| crystal | space group | case | functional | remark | result |
|---|---|---|---|---|---|
| Tl₂GeTe₃ | Pnma | - | r2SCAN | - | E_form -0.3 eV/atom |
| Y2WN4 | Pnma | (001) surface | r2SCAN | - | surface formation energy 1.5 J/m2 |
| Ba2AsF7 | P21/c | - | r2SCAN+rVV10 | - | mean atomic volume 16 Å³/atom |
| nitrosyl fluoroborate | P2₁2₁2₁ | - | r2SCAN+rVV10 | - | mean atomic volume 11 Å³/atom |
| ZnTeO3 | Pnma | - | TASK | - | calculated band gap 4.3 eV |
| NiBe3 | P21/m | - | r2SCAN with the coupling to phonons | - | Sommerfeld coefficient γ (r2SCAN, SOC-corrected where applicable) 3.38 mJ/(mol K²) |
| (101)-oriented Sr₆CaBi₂F₁₀ surface | I4/mmm | - | r2SCAN | - | work function 2.3 eV |
| Hf4Zr2Mo2ON | I4/mmm | (211) surface | r2SCAN | - | surface formation energy 2.3 J/m2 |
| (001)-oriented NiPtS₂Cl₂ surface | P2/m | - | r2SCAN+rVV10 | - | E_vac − E_VBM 6.3 eV |
| Mg3Ga8Se9S6 | P1 | (1-10) surface | r2SCAN | - | surface formation energy 0.5 J/m2 |
| Ba2LaZnTe2 | P-3m1 | - | r2SCAN | - | mean atomic volume 40 Å³/atom |
| CaZrTa₂O₂N₄ | P1 | - | r2SCAN | - | compression modulus 196 GPa |
| GaAsSe4 | I-4 | temperature: 900, bands: hse06, carriers: electrons, doping: 19 | phonons at Γ and the response to a field (r2SCAN+rVV10) | - | static permittivity entered in the AMSET transport calculation 11.1; effective polar-optical-phonon (POP) energy 16 meV |
| TaFeCo₄ | P3m1 | - | r2SCAN | - | ρ_calc 10.66 g cm⁻³; energy above the lowest-energy combination of other phases 100 meV atom⁻¹; cohesive energy 5.30 eV/atom; DOS(EF) 0.50 per eV per atom |
| CoBe₆B₂ | P-62m | - | r2SCAN | the magnetic order is undecided | net magnetization 0.0 μ_B/atom |
| RhIrWO₆ | P321 | - | r2SCAN+U | - | shear modulus G 88 GPa; E-modulus 235 GPa |